Calculated properties

Crystal & Symmetry & System & Theory & Remark & Largest spin moment on one atom [μB] \\
\hline
nickel metavanadate (NiV2O6) & C2/c & (001)-oriented surface, 10.6 Å film & PBEsol & - & 1.482 \\
alpha-quartz silica & P3221 & Nb_Si center, 1 in 9 & LDA & doubtful: differences from other cells or methods may come from unequal k-meshes, smearings or other settings & 0.628 \\
WMo4S4Se6 & - & Sb_Se center (site 1 of 6) in a sheet, 1 in 12 & MS1 & - & 0.145 \\
Ba3MgFe2O9 & P-3m1 & - & PBEsol & - & 2.095 \\